{"compound": "amorphous In-Ga-Zn oxide (In:Ga:Zn = 1:3:2)", "system": "O atom (neighbours Ga at 1.81 Å (which has 4 O), Zn at 1.93 Å (4 O), Zn at 1.95 Å (4 O); 2.73 Å from the defect) at an O vacancy with one H 3.6 Å away (charge -1; as H on metal; the missing O was bonded to 1 Ga and 3 Zn; the metals nearest to the vacant site are Zn at 1.2 Å, Ga at 1.6 Å, Zn at 2.4 Å, Ga at 3.0 Å and Ga at 3.5 Å)", "method": "LAK ΔSCF on r2SCAN geometries", "remark": "not checked against measurements; a learned potential made the glass; metals trap two of the electrons, and in HSE06 such forms are almost never as stable as charge +1; without the cell's charged background, about 0.2 eV higher per unit of positive charge", "O 1s core-level shift (CLS) from the mean O binding energy in the pristine film [eV]": -0.76}
{"compound": "ordered Hf0.5Zr0.5O2", "space_group": "Pc, no. 7", "system": "Y–W defect pair (Y(Zr)–W(Hf)), polar orthorhombic phase, Hf and Zr in alternate (001) planes, charge -1, spin 1, about C1 symmetry, nucleus: O with 1 W at 2.08 Å, 2 Zr at 2.14 to 2.25 Å and 1 Hf at 2.26 Å, 2.08 Å from the atom with the most spin", "method": "PBEsol on HSE06 geometries", "¹⁷O hyperfine coupling (A_xx + A_yy + A_zz)/3 [MHz]": 1.13, "anisotropic ¹⁷O hyperfine coupling constant b (A∥ = a + 2b) [MHz]": 2.53, "¹⁷O quadrupole coupling constant [MHz]": -2.57, "net spin within the atom's Voronoi cell [electrons]": 0.069}
{"compound": "Al2O3/Si(001) interface", "system": "O atom (bonded to 3 Al at 1.79 to 1.98 Å; 2.0 Å from the defect's centre; 2.5 Å into the amorphous Al2O3 from the interface) at an O vacancy (charge +2; 3.8 Å into the amorphous Al2O3 from the interface) in a stack", "method": "PBEsol ΔSCF on HSE06 geometries", "remark": "atoms' shifts narrowly missed their lab check; one small model of the interface; includes a wider rearrangement of the stack; an unsure alignment; a final state kept from drawing electrons into an empty level", "defect-induced shift in the O 1s binding energy of the same atom [eV]": 0.50, "initial-state component of the O 1s CLS vs. the same atom in the defect-free cell [eV]": 0.74, "final-state contribution to the O 1s core-level shift relative to the same atom without the defect [eV]": -0.24}
{"compound": "second transition state in the aqueous cleavage of the Si-N bond of Si(OSiH3)2(NH2)-NHSiH3 (a cluster model of silicon oxynitride) by OH⁻ with N(CH3)4⁺", "system": "3 further explicit waters, etchant at 1 mol/L, its parts already together, associative path; at this point: Si-N breaks and 2 H transfers", "method": "ωB97M-V/SMD//B3LYP-D4", "Si–N(leaving group) Wiberg bond index": 0.47, "IAO atomic charge at the Si centre [e]": 1.77, "intrinsic atomic orbital (IAO) charge of the departing nitrogen [e]": -1.05}
{"compound": "O-vacancy defect in a-In-Ga-Sn-O of metal composition In:Ga:Sn = 1:1:1 (atomic)", "system": "mean over sites", "method": "HSE06 (relaxed in HSE06)", "remark": "a learned potential made the glass; not checked against measurements", "minimum one-hop energy barrier for vacancy migration, charge +2 [eV]": 0.79}
{"compound": "wurtzite GaN", "space_group": "P6_3mc, no. 186", "system": "Sc–Cd defect pair (Sc(Ga)–Cd(Ga)), charge 0, spin 1/2, about Cs symmetry, nucleus: Ga with 4 N at 1.93 to 1.95 Å, 1.95 Å from the atom with the most spin, mean of 2 alike", "method": "DD-PBE0 on HSE06 geometries", "remark": "the isotropic part lacks core polarization", "⁶⁹Ga isotropic hyperfine coupling [MHz]": -78.4, "b(⁶⁹Ga) (axial hf term, A∥ = a + 2b) [MHz]": 1.43}
{"compound": "transition state for diffusion of O into the TiN(100) surface", "system": "the most weakly bound atom of an adsorbed layer of 5.6 O atoms/nm² (4 per cell), with the others left on the surface, between its most stable site on the surface and that up to 2.15 Å deep", "method": "rev-vdW-DF2", "smaller of the two oxygen normal-mode frequencies transverse to the reaction path with the host immobilized [cm⁻¹]": 474, "upper transverse-mode frequency of oxygen in the rigid-lattice approximation [cm⁻¹]": 631}
{"compound": "a shorted capacitor of monoclinic (P21/c) ZrO2 (001) between O-ended RuO2(100) electrodes", "system": "8 cation planes thick, clamped to the polar phase's lattice, twofold axis a along the polar phase's long axis, rutile RuO2 strained to fit the film, abrupt single-domain model, at the wider of its two interfaces", "method": "r2SCAN+rVV10", "remark": "not checked against measurements; an electrode reconstructed; the film reconstructed here", "vertical distance between the outermost film cations and the electrode's surface plane [angstrom]": 1.82, "rumpling of the electrode's first atomic plane [angstrom]": 0.61, "net Bader charge on the half of the electrode adjacent to the interface [e/nm²]": -1.29, "Bader atomic charge averaged over the film's outermost O atoms [e]": -1.16, "largest outward offset of the film's O from its terminal cation layer [angstrom]": 1.25}
{"compound": "yttrium at the coincidence-lattice interface of molybdenum (110) with the aluminum-terminated (0001) face of α-phase Al2O3", "system": "one solute atom per 0.77 nm², matched at 11:4 surface cells, rotated by 7.1°, Al2O3 strained by 2.4% and -3.9%", "method": "r2SCAN", "remark": "not checked against measurements; an idealized interface, with no sites tried inside the Al2O3; the cell's two interfaces act on each other across the thin layer", "lowest segregation energy, referenced to a substitutional site in bulk Mo (negative values favour segregation) [eV]": -3.72}
{"compound": "N on O's site near the interface of amorphous HfO2 on amorphous InGa3Zn2O8", "system": "1.5 Å into the amorphous InGa3Zn2O8 from interface 1, at a site bonded to 2 Ga + 1 Hf", "method": "HSE06", "remark": "one site in one model; the glass itself may hold the carrier; includes a wider rearrangement of the stack; not converged with the cell's size; its depth differs with its charge; this method missed its lab check; includes rebonding", "E − E_V of amorphous InGa3Zn2O8 for the vertical +5 → +4 transition [eV]": 3.84, "structural relaxation energy after vertical charging, q = +5 to q = +4 [eV]": 1.36, "total mass-weighted displacement, +5/+4 [amu^½ Å]": 7.0}
{"compound": "GaSb", "space_group": "F-43m, no. 216", "system": "in tension along [210], other stresses relaxed", "method": "PBEsol", "remark": "not checked against measurements", "engineering strain at the peak of the tensile stress–strain curve [%]": 18.9}
{"compound": "gas-phase protolysis Ru(MeCp)2 + HCl → Ru(MeCp)Cl + MeCpH", "system": "MeCpH: 1-methylcyclopentadiene", "method": "ωB97X-D3(BJ)", "entropy of activation at 298 K with respect to the free reactants (singlet channel, 1 bar standard state) [J/(mol K)]": -137.3, "ZPE correction to the singlet barrier height measured from the isolated reactants [kJ mol⁻¹]": 8.8}